When In2Te3 (F-43m) is measured, the formation enthalpy is -47 kcal/mol (298 K). When In2Te3 [Imm2] is calculated with r2SCAN+rVV10, the enthalpy of formation is -0.41 eV/atom.
We ran DFT (r2SCAN) on Nb4CuSi [P4/mcc] and found that its shear modulus μ is 93 GPa and its elastic modulus is 240 GPa.
Experimentally, AlBiO3 (R3c) has a density of 8.201 g/cm³ (perovskite, from unit-cell volume). When rhombohedral perovskite AlBiO3 is calculated with r2SCAN+rVV10, the density is 8.59 g cm⁻³, the energy above the convex hull of competing phases is 29 meV atom⁻¹ and the E_coh per atom is 5.29 eV/atom.
We ran DFT (r2SCAN) on MnCr2O4 [Fd-3m] and found that its enthalpy of formation is -2.37 eV/atom.